With DD-r2SCAN, we obtain for C on O's site next to interstitial Li in alpha-quartz SiO2 (P3221) (net spin 0 μB at charge +3 and 1 μB at charge +2) (remark: the same atoms are lower as another defect; one charge is never the lowest (negative U); the pair isn't bound at some charges; an unsure charge correction; such barriers missed their lab check, and real ones can be far lower) a classical hole capture barrier at charge +2 from the configuration coordinate diagram of 0.31 eV and a Marcus barrier height for hole trapping at the defect with charge +2 of 0.27 eV. Calculations on the first transition state in the aqueous cleavage of the Si-C bond of Si(OH)3-CH3 (a cluster model of a low-k organosilicate) by F⁻ (4 further explicit waters, etchant at 1 mol/L, associative path; at this point: Si-F forms) with B3LYP-D4/C-PCM yield a Si–C_LG distance (LG: leaving group) of 1.856 angstrom, an imaginary frequency magnitude of 160 cm^-1, a r(Si–F, forming) of 2.275 angstrom and a bond angle between the attacking and departing groups of 85 deg. Calculations on a Ti atom (bonded to 4 F, and to 2 O of the surface) of intact adsorbed TiF4 on hydroxylated monoclinic HfO2(-111), with 2.3 terminal OH and 2.3 bridging OH per nm² (coverage 0.76 per nm²) with r2SCAN ΔSCF on r2SCAN+rVV10 geometries (remark: not checked against measurements; less sure, as electrons probably drifted into a level that the hole pulls down; less sure for a transition metal in a compound) yield a Ti 2p3/2 XPS peak shift in binding energy, referenced to Ti with 4 bonded F neighbours in TiF₄ vapour of -3.13 eV and a Ti 2p3/2 BE shift due to final-state effects, referenced to Ti with 4 bonded F neighbors in TiF₄ vapor of -2.65 eV. Calculations on HF-induced Nb–N bond rupture in the oxidized niobium nitride surface model NbO(OH)₂-NHNbO(OH)₂ under aqueous conditions (plus 3 explicit H2O, etchant conc. 1 M, route beginning with attachment of the incoming group to the metal) with ωB97M-V/C-PCM//B3LYP-D4 (remark: this method missed its lab check; in ωB97M-V/SMD it lies below a neighboring minimum, so is no barrier from that side; includes the metal's uptake of water; the metal may hold too few waters; forms with a further bridge, which can be much lower, were left out) yield a free energy of the hydrogen-transfer transition state TS2 with respect to the isolated reactants at 25 °C of -88.5 kJ mol⁻¹. Calculations on Br loss from SiBr₂N(CH₃)₂* to give SiBrN(CH₃)₂* and Br* on the Si-terminated (210) facet of HfSi (axis convention b < c < a) with rev-vdW-DF2 (remark: not checked against measurements; a bond is so stretched that an adsorbate may be little more than its pieces) yield a ΔrE for separately adsorbed species of -0.81 eV. Calculations on ZrO₂ (polar orthorhombic Pca2₁) doped with Eu on 12.5% of the cation sublattice and charge-balanced by vacancies on 3.12% of O sites (stress-free, Zr₂₈Eu₄O₆₂ SQS supercell, one configuration) with PBEsol (remark: not checked against measurements; a more distorted form of the stress-free polar phase is lower) yield a lattice constant a of 5.282 angstrom, a b-axis length of 5.101 angstrom and a c-axis lattice constant of 5.157 angstrom. With rev-vdW-DF2, we obtain for AlH₃(N(CH₃)₃) on Pt(111) an internal Al-N bond length of the adsorbate of 2.12 angstrom, an internal C-N bond length of the adsorbate of 1.47 angstrom and an internal Al-H bond length of the adsorbate of 1.60 angstrom. With r2SCAN ΔSCF on r2SCAN+rVV10 geometries, we obtain for a C atom (in C3H9Si; bonded to 3 H and Si; C-Si 1.88 Å) of reacted SiMe3Cl (split into C3H9Si (on O) and Cl (on Sn)) on bare rutile SnO2(110) (coverage 0.78 per nm²) (remark: its lab check passed, but had no case like this; other products may be lower) a C 1s core-level binding energy (CLBE, from the surface's pre-adsorption vacuum level, aligned to one measured peak) of 290.12 eV.